We ran r2SCAN+rVV10 on a surface Zn atom (bonded to 5 O; 1.2 Å below the adsorbate-free surface's top heavy atom; one of 2 alike) beside the adsorbed product of the step O-H* + O-InMe2* → (O)2InMe* + CH4 (earlier: InMe3 binds at O-H and loses Me as CH4) on hydroxylated wurtzite ZnO(0001) (5.6 bridging OH/nm²) (adsorbate coverage of 0.92 per nm²) (remark: the slab has an unscreened polarization field; the product may have lower forms) and found that its shortest Zn–O bond length is 1.96 Å and its longest Zn–O bond length is 2.20 Å.